1. Ba2GeO4 (dibarium germanate) [Ama2, orthorhombic]: DFT-PBEsol enthalpy of formation -2.54 eV atom⁻¹
2. FeCo4Ga3 [Pmmm, orthorhombic]: DFT (r2SCAN) (remark: doubtful) enthalpy of formation -0.23 eV atom⁻¹
3. C6H6In2F2O4 [P-1, triclinic]: SevenNet-0+D3(BJ) (machine-learned potential) enthalpy of formation -0.71 eV atom⁻¹
4. Hf3Mo2C3N2 [I4/mmm, tetragonal]: DFT-PBEsol enthalpy of formation -0.92 eV atom⁻¹